Compound & System & Functional & Remark & Result \\
\hline
gaseous WOBr4 & - & PBE0-D3(BJ) & - & total dipole moment 0.70 D; highest occupied molecular orbital eigenvalue, ε_HOMO -8.02 eV; calculated HOMO–LUMO gap 3.07 eV; zero-point vibrational energy (ZPVE) 18.1 kJ mol⁻¹; standard-state entropy at 298 K 426 J/(mol K); strongest infrared absorption peak, harmonic wavenumber 276 1/cm \\
gaseous MnC8H28N2Si4, the monomer of Mn2(C4H14NSi2)4 (C4H14NSi2 has SMILES C[SiH](C)[N-][SiH](C)C) & from the crystal with space group P-1, 1 formula unit per primitive cell & rev-vdW-DF2 & the crystal's bond lengths may be wrong, to judge by measurements & total dipole moment 0.09 D \\
an isolated pair of neutral Ca and Pt atoms & lowest electronic state found, positive if the Pt end is positive & scalar-relativistic r2SCAN & - & dipole moment at a separation of 0.3 Å 3.34 D; dipole moment at a separation of 0.35 Å 2.92 D; dipole moment at a separation of 0.4 Å 2.13 D; dipole moment at a separation of 0.45 Å -0.30 D; dipole moment at a separation of 0.5 Å -1.37 D; dipole moment at a separation of 0.6 Å -1.60 D \\
gaseous ZrF3(OH) & name: trifluoro(hydroxo)zirconium & ωB97M-V without VV10//ωB97X-D3(BJ) & - & total dipole moment 2.66 D \\
gaseous MoBr(CO)4 & name: bromotetracarbonylmolybdenum & ωB97M-V without VV10//ωB97X-D3(BJ) & - & total dipole moment 2.06 D \\
gaseous Rh(CH2CHCH2)(C2H5)I(CO) & - & ωB97X-D3(BJ) & - & permanent dipole moment 5.71 D \\
gaseous GaH2(SiMe3) & name: dihydrido(trimethylsilyl)gallium & ωB97M-V without VV10//ωB97X-D3(BJ) & - & total dipole moment 1.37 D \\
gaseous [BH2(vinyl)]2 & - & PBE0-D3(BJ) & - & total dipole moment 0.00 D; highest occupied molecular orbital eigenvalue, ε_HOMO -7.61 eV; calculated HOMO–LUMO gap 6.13 eV; zero-point vibrational energy (ZPVE) 347.7 kJ mol⁻¹; standard-state entropy at 298 K 346 J/(mol K); strongest infrared absorption peak, harmonic wavenumber 1666 1/cm \\